First-principles data

NbO2F in Ima2, #46, CB electrons by r2SCAN + SOC => maximum power factor per unit relaxation time (PF/τ) at 300 K 16 ×10¹⁰ W/(m K² s), maximum power factor per unit relaxation time (PF/τ) at 600 K 30 ×10¹⁰ W/(m K² s), maximum power factor per unit relaxation time (PF/τ) at 900 K 46 ×10¹⁰ W/(m K² s)
Bi3InSn2Se8 in C2/m, #12, CB electrons by r2SCAN + SOC (remark: The undoped crystal's own electrons and holes change the coefficient by 10 μV/K or more up to 10¹⁹ per cm³ at 300 K, up to 10¹⁹ at 600 K and up to 10²⁰ at 900 K, and the second set's often at heavier doping and lower temperature too. Those values hang on the gap, and on giving electrons and holes the same relaxation time. r2SCAN usually makes a gap too narrow. HSE06 gives these bands a gap of 0.08 eV) => maximum PF/τ at 300 K with a Seebeck coefficient of at least 100 μV/K in magnitude 2.6 ×10¹⁰ W/(m K² s)
BaLaAgSe3 in Cmcm, #63, CB electrons by r2SCAN + SOC => maximum power factor per unit relaxation time (PF/τ) at 300 K 4.1 ×10¹⁰ W/(m K² s), maximum power factor per unit relaxation time (PF/τ) at 600 K 12 ×10¹⁰ W/(m K² s), maximum power factor per unit relaxation time (PF/τ) at 900 K 20 ×10¹⁰ W/(m K² s)
YPSe2S2 in P-1, #2, p-type carriers by HSE06 + SOC => maximum power factor per unit relaxation time (PF/τ) at 300 K 9.3 ×10¹⁰ W/(m K² s), maximum power factor per unit relaxation time (PF/τ) at 600 K 18 ×10¹⁰ W/(m K² s), maximum power factor per unit relaxation time (PF/τ) at 900 K 23 ×10¹⁰ W/(m K² s)
Ba5Bi2OSe in P4/mmm, holes by r2SCAN + SOC (remark: The undoped crystal's own electrons and holes change the coefficient by 10 μV/K or more up to 10¹⁸ per cm³ at 600 K and up to 10¹⁹ at 900 K, and the second set's often at heavier doping and lower temperature too. Those values hang on the gap, and on giving electrons and holes the same relaxation time. r2SCAN usually makes a gap too narrow. HSE06 gives these bands a gap of 0.44 eV) => maximum power factor per unit relaxation time (PF/τ) at 300 K 3.3 ×10¹⁰ W/(m K² s), maximum power factor per unit relaxation time (PF/τ) at 600 K 6.5 ×10¹⁰ W/(m K² s), maximum power factor per unit relaxation time (PF/τ) at 900 K 9.2 ×10¹⁰ W/(m K² s)
RbZnBP2O8 in P-1, holes by r2SCAN + SOC (remark: The holes are so heavy that they may hop rather than move in bands, which the calculation assumes) => maximum power factor per unit relaxation time (PF/τ) at 300 K 4.9 ×10¹⁰ W/(m K² s), maximum power factor per unit relaxation time (PF/τ) at 600 K 6.1 ×10¹⁰ W/(m K² s), maximum power factor per unit relaxation time (PF/τ) at 900 K 6.6 ×10¹⁰ W/(m K² s)
ThAgPO in P4/nmm, #129, CB electrons by HSE06 + SOC => maximum power factor per unit relaxation time (PF/τ) at 300 K 2.3 ×10¹⁰ W/(m K² s), maximum power factor per unit relaxation time (PF/τ) at 600 K 6.2 ×10¹⁰ W/(m K² s), maximum power factor per unit relaxation time (PF/τ) at 900 K 11 ×10¹⁰ W/(m K² s)
Ca(OH)2-II, CB electrons by r2SCAN + SOC => maximum power factor per unit relaxation time (PF/τ) at 300 K 2.9 ×10¹⁰ W/(m K² s), maximum power factor per unit relaxation time (PF/τ) at 600 K 8.0 ×10¹⁰ W/(m K² s), maximum power factor per unit relaxation time (PF/τ) at 900 K 14 ×10¹⁰ W/(m K² s)
TiPtSi in F-43m, #216, p-type carriers by HSE06 + SOC => maximum power factor per unit relaxation time (PF/τ) at 300 K 13 ×10¹⁰ W/(m K² s), maximum power factor per unit relaxation time (PF/τ) at 600 K 37 ×10¹⁰ W/(m K² s), maximum power factor per unit relaxation time (PF/τ) at 900 K 64 ×10¹⁰ W/(m K² s)
SiS2-type BeI2, CB electrons by HSE06 + SOC => maximum power factor per unit relaxation time (PF/τ) at 300 K 7.0 ×10¹⁰ W/(m K² s), maximum power factor per unit relaxation time (PF/τ) at 600 K 18 ×10¹⁰ W/(m K² s), maximum power factor per unit relaxation time (PF/τ) at 900 K 35 ×10¹⁰ W/(m K² s)
In2TeSe4 in I4/m, #87, CB electrons by r2SCAN + SOC => maximum power factor per unit relaxation time (PF/τ) at 300 K 12 ×10¹⁰ W/(m K² s), maximum power factor per unit relaxation time (PF/τ) at 600 K 32 ×10¹⁰ W/(m K² s), maximum power factor per unit relaxation time (PF/τ) at 900 K 51 ×10¹⁰ W/(m K² s)
NaLaMgWO6 in C2/m, electrons by r2SCAN + SOC => maximum power factor per unit relaxation time (PF/τ) at 300 K 6.6 ×10¹⁰ W/(m K² s), maximum power factor per unit relaxation time (PF/τ) at 600 K 12 ×10¹⁰ W/(m K² s), maximum power factor per unit relaxation time (PF/τ) at 900 K 16 ×10¹⁰ W/(m K² s)